subsurface sulfur occupying an interstitial position in Pt(111), 2.1 S atoms/nm², lowest-energy site within 2.15 Å below the surface
functional: RPBE on rescaled rev-vdW-DF2 geometries
remark: the same calculation in rev-vdW-DF2 missed its lab check on pure metals
absorption energy (S taken from gaseous H2S minus H2, negative if exothermic): 1.11 eV
energy relative to S on the surface: 2.66 eV

amorphous Si44O66 cell representing SiOₓ at x = 1.5, one Ar atom, at one cell's bottleneck, in a ring of 6 Si and 6 O atoms, centred 1.95 Å from the nearest atom of the undisturbed glass, closest contact Ar to O 2.48 Å
functional: rev-vdW-DF2 on r²SCAN+rVV10 geometries
remark: not checked against measurements; the glass is a bond-switching model
barrier to permeation (highest point of the easiest path through the glass, relative to the free gas): 2.13 eV
barrier to diffusion (highest point of the easiest path through the glass, relative to the lowest site): 2.42 eV

gas-phase dissociation LaH(NMe2)2⁻ → La(NMe2)2⁻ + H
functional: ωB97M-V//ωB97X-D3(BJ)
remark: not checked against measurements
dissociation energy at 0 K: 2.70 eV

aqueous reaction of OH⁻ and N(CH3)4⁺ with Si(NHSiH3)F2-NHSiH3 (a model cluster for Si3N4) that breaks the Si–N bond, microsolvated by 3 additional H2O, c(preassociated etchant) = 1 mol/L, associative path
functional: ωB97M-V/C-PCM//B3LYP-D4
remark: this method missed its lab check; in ωB97M-V/SMD it lies below a neighboring minimum, so is no barrier from that side
Gibbs energy of the third transition state relative to the separated reactants (Si-N breaks and H transfer, 25 °C): -14.7 kJ/mol